According to r²SCAN-L, ThBi (space group Imma) (remark: doubtful: it includes the strain energy of another functional's geometry) has a heat of formation of -0.3 eV per atom.

At the vdW-DF level, the Ca-Co-Ir-Pb compound Ca₄Co₃Ir₃Pb₂ (space group R3̄m) ((0001) biaxial strain, ε = +1%) shows a DOS within ~0.4 eV of E_F of 1.005 states/eV per atom, a spin polarization P close to the Fermi level of -37.90 % and a largest local magnetic moment (spin contribution) of 1.373 μB.

According to HSE06+D3, S (space group C2/c) (+4.5% shear strain between [010] and [001]) has a theoretical energy band gap of 2.9 eV. Experimentally, unstrained S (Fddd) has a band gap of 2.65 eV (298 K).

At the PET-OMAD-S (machine-learned potential) level, BiSe2 (space group R-3m) (remark: doubtful: it includes the strain energy of another functional's geometry) shows a heat of formation of -0.2 eV per atom.